Q: What does r2SCAN+rVV10 give for hexagonal Y₂BiAs [P6₃/mmc, No. 194]?
A: The real part of the dielectric function at 633 nm is 10 and the optical dielectric constant (imaginary part, 633 nm) is 10.

Task: estimate the DFT (r2SCAN) result for tetragonal CrIr₄ [I4/m, No. 87].
Answer: logarithmic volume derivative of the magnetic moment 1.95 and bulk modulus 313 GPa